formula & symmetry & system & theory & result \\
\hline
Cr3NbHf2N6 & P3m1 & at 5 GPa & rMGGAC & N(E) within ~0.4 eV of EF 0.221 states/eV per atom; electron spin polarization in an energy window around EF -27.31 %; maximum local spin moment 2.605 Bohr magnetons \\
niobium vanadium nitride (NbVN2) & #25 & - & DFT (PBEsol) & N(E) within ~0.4 eV of EF 0.191 states/eV per atom; total energy with respect to the Imm2-ordered phase 16.79 meV/atom \\
Ni6SiGe & R-3m & +1% uniaxial strain along [0001] & DFT (PBEsol) & N(E) within ~0.4 eV of EF 0.660 states/eV per atom; E_strained − E_unstrained 0.983 meV/atom; σ_uniaxial (tensile > 0) 3.234 GPa \\
ordered Sc4RuZn0.5Hg0.5 & #139 & - & BEEF-vdW & N(E) within ~0.4 eV of EF 1.062 states/eV per atom; electron spin polarization in an energy window around EF 15.06 %; maximum local spin moment 0.235 Bohr magnetons \\
SrCaMg2Cu4 & P4/mmm & +2% uniaxial strain along [100], other dimensions held & DFT (r2SCAN) & N(E) within ~0.4 eV of EF 0.410 states/eV per atom; E_strained − E_unstrained 1.257 meV/atom; σ_uniaxial (tensile > 0) 1.417 GPa \\
iridium cobalt palladium silicide (Ir2CoPdSi2) & #156 & - & DFT (r2SCAN) & N(E) within ~0.4 eV of EF 0.492 states/eV per atom; electron spin polarization in an energy window around EF -23.10 %; maximum local spin moment 1.637 Bohr magnetons \\
Mg2GdLi intermetallic & #139 & fixed Mg2GdAg cell & PBEsol+SOC & N(E) within ~0.4 eV of EF 1.024 states/eV per atom; maximum local spin moment 6.939 Bohr magnetons; magnitude of the largest atomic orbital magnetic moment 0.063 Bohr magnetons \\
Co2Sn3 & P-4c2 & - & SCAN & N(E) within ~0.4 eV of EF 0.504 states/eV per atom \\
ordered SnVS0.5Se3.5 & #156 & fixed Ti2V2SSe7 cell & rev-vdW-DF2 & N(E) within ~0.4 eV of EF 0.658 states/eV per atom; electron spin polarization in an energy window around EF -8.24 %; maximum local spin moment 0.790 Bohr magnetons \\
ordered NbMnNiAl0.75Ga0.25 & #215 & - & DFT (PBEsol) & N(E) within ~0.4 eV of EF 0.843 states/eV per atom; modulus of rigidity (Hill average) 58.42 GPa; Hill-averaged Young's modulus 160.2 GPa; elastic stiffness c11 239.9 GPa; elastic stiffness c12 190.1 GPa; elastic stiffness c44 102.1 GPa \\
cadmium nitride (Cd3N2) & #12 & - & DFT (r2SCAN) & N(E) within ~0.4 eV of EF 0.076 states/eV per atom \\
MnFe3Ni12 intermetallic & #123 & fixed MnPd3Ni12 cell & r²SCAN+rVV10 & N(E) within ~0.4 eV of EF 0.556 states/eV per atom; electron spin polarization in an energy window around EF -46.89 %; maximum local spin moment 3.754 Bohr magnetons \\